When BN (F-43m) is measured, the density is 3.48 g/cm³ (cubic, zincblende, theoretical density) and the cohesive energy is 6.5 eV per atom (cubic, corrected for zero-point energy). r²SCAN+rVV10 gives BN (space group F-43m) a density of 3.51 g/cm³, an energy above competing phases of 22 meV/atom and a cohesive energy of 6.94 eV/atom.